Simulation summary

compound; space group; case; functional; remark; result
ε-TiO; -; Ti-site Ir (6-fold site), 1 in 18; HSE06; -; density of states within about 0.4 eV of the Fermi level 0.117 states/eV per atom
Cs₃PtO₄(100) surface; I4/mmm; 6.7 Å film; r2SCAN; -; surface energy 0.4 J/m²
IrGe₄; P3₁21; Ge-site Re (site 2 of 3), 1 in 24; r2SCAN; -; density of states within about 0.4 eV of the Fermi level 0.301 states/eV per atom
CoPtGe₄(112̄0) surface; R3̄m; 4.1 Å film; r2SCAN+rVV10; -; work function 4.6 eV
Sr₄ZnIn; P4/mmm; -; SOGGA; doubtful: it includes the strain energy of another functional's geometry; formation energy -0.2 eV per atom
MgYAg6; C2/m; -; HSE06; -; density of states within about 0.4 eV of the Fermi level 0.333 states/eV per atom
CoAgCu₄(110) surface; P4mm; 3.7 Å film; r2SCAN; -; "mean distance to the nearest neighbour 2.431 Å; distance between the film's outermost nuclei 2.159 Å; shortest distance between two atoms 2.286 Å"
MgB₄; Pnma; -; HISS; -; "calculated widest gap near the Fermi level 0.809 eV; calculated gap between filled and empty levels 0.809 eV"